With r²SCAN+D3(BJ), we obtain for a neutral Fr vacancy in Fr2MoCl6 (Fm-3m) (36-atom cell) an electron spin polarization in an energy window around E$_F$ of 99.98 %, a total magnetic moment per cell of 7 μ_B and a maximum spin magnetic moment on a single atom of 1.325 μ_B. Calculations on the (110) surface of TiAu3Zn2 (P4/mmm) (8.6 Å film) with GGA-PBEsol (remark: doubtful) yield an electron spin polarization in an energy window around E$_F$ of 2.37 %. With r²SCAN+rVV10, we obtain for cubic BaFeO$_3$ (remark: doubtful) an electron spin polarization in an energy window around E$_F$ of 28.37 %. Calculations on the (0001) surface of Ni3In (P63/mmc) (6.2 Å film) with HSE12s (remark: doubtful) yield an electron spin polarization in an energy window around E$_F$ of 33.79 %. Calculations on a chlorine-for-nitrogen substitution (site 5 of 8) in Cr$_2$TiNbN$_4$ (P1) (1 out of 16) with GGA-PBEsol yield an electron spin polarization in an energy window around E$_F$ of -4.42 % and a maximum spin magnetic moment on a single atom of 2.103 μ_B. Calculations on a thin film exposing the (100) face of Sr$_2$Ni$_3$ (approximately 8 Å thick, with Eu on the outermost Sr sites) with HISS yield an electron spin polarization in an energy window around E$_F$ of 29.14 % and a maximum spin magnetic moment on a single atom of 6.988 μ_B. Calculations on the (100) surface of Mn4Co3Ni (I4/mmm) (4.0 Å film) with HSE (remark: doubtful) yield an electron spin polarization in an energy window around E$_F$ of 68.27 %. With vdW-DF2, we obtain for RuPd$_7$Pt (Imm2) an electron spin polarization in an energy window around E$_F$ of -4.35 %. Calculations on a thin film exposing the (010) face of FePd$_5$ (approximately 11 Å thick, with Pt on the outermost Pd sites) with GGA-PBEsol yield an electron spin polarization in an energy window around E$_F$ of -20.68 % and a maximum spin magnetic moment on a single atom of 3.325 μ_B. Calculations on a two-dimensional structure of FeTaTe$_3$ (P2$_1$/m) (layer count 2) with BEEF-vdW (remark: doubtful) yield an electron spin polarization in an energy window around E$_F$ of 1.33 %. Calculations on a thin film exposing the (100) face of RhPd$_4$Ni$_4$ (thickness ≈ 8 Å, indices referred to the ordered cell) with BEEF-vdW yield an electron spin polarization in an energy window around E$_F$ of -62.49 % and a maximum spin magnetic moment on a single atom of 0.992 μ_B. Calculations on a (110)-oriented MnFe$_2$PdNi$_2$ surface (P4mm) (slab thickness = 3.7 Å) with r²SCAN (remark: doubtful) yield an electron spin polarization in an energy window around E$_F$ of -58.33 %. With r²SCAN+rVV10, we obtain for a neutral Ru vacancy in CaRuFeSi2 (I-4m2) (25-atom cell) an electron spin polarization in an energy window around E$_F$ of -30.38 %, a total magnetic moment per cell of 8.722 μ_B and a maximum spin magnetic moment on a single atom of 2.225 μ_B. With r²SCAN, we obtain for a (110)-oriented NiAu surface (P4/nmm) (slab thickness = 8.0 Å) (remark: doubtful) an electron spin polarization in an energy window around E$_F$ of -64.23 %. Calculations on a phosphorus-for-nitrogen substitution (next to 6 Hf) in Hf$_2$Ti$_2$VN$_5$ (R$\bar{3}$m) (6.67% P-doped) with HSE yield an electron spin polarization in an energy window around E$_F$ of -12.24 %, a total magnetic moment per cell of 4.512 μ_B and a maximum spin magnetic moment on a single atom of 1.602 μ_B. Calculations on a palladium-for-iridium substitution (site 1 of 2) in TaWIr$_3$Co$_3$ (Amm2) (1 out of 12) with r²SCAN yield an electron spin polarization in an energy window around E$_F$ of -17.67 % and a maximum spin magnetic moment on a single atom of 1.374 μ_B. With r²SCAN+rVV10, we obtain for the (110) surface of MnCu2In (Fm-3m) (6.5 Å film) an electron spin polarization in an energy window around E$_F$ of -13.71 % and a maximum spin magnetic moment on a single atom of 4.261 μ_B. Calculations on a nickel-for-cobalt substitution in Fe$_2$Co (P$\bar{6}$m2) (12.5% Ni-doped) with r²SCAN yield an electron spin polarization in an energy window around E$_F$ of -71.56 % and a maximum spin magnetic moment on a single atom of 2.565 μ_B. With HSE, we obtain for a (001)-oriented MnNi$_2$ surface (I4$_1$/amd) (slab thickness = 5.4 Å) (remark: doubtful) an electron spin polarization in an energy window around E$_F$ of -11.32 %. Calculations on a (100)-oriented Hf$_2$TiCrN$_4$ surface (I$\bar{4}$m2) (slab thickness = 6.6 Å) with GGA-PBEsol (remark: doubtful) yield an electron spin polarization in an energy window around E$_F$ of 25.57 %. Calculations on a (100)-oriented FeCoPtNi surface (I$\bar{4}$m2) (slab thickness = 3.7 Å) with r²SCAN (remark: doubtful) yield an electron spin polarization in an energy window around E$_F$ of -74.24 %. Calculations on a sheet of VPt2S4Te2 (C2/m) (2 layers) with r²SCAN+D3(BJ) (remark: doubtful) yield an electron spin polarization in an energy window around E$_F$ of 68.45 %. With GGA-PBEsol, we obtain for lead at a substitutional site in iron (I4/mmm) (1 out of 36) (remark: doubtful) an electron spin polarization in an energy window around E$_F$ of -1.36 %. With r²SCAN, we obtain for the (11-20) surface of Co2Pd2Ni3 (R3m) (3.9 Å film) (remark: doubtful) an electron spin polarization in an energy window around E$_F$ of -68.48 %.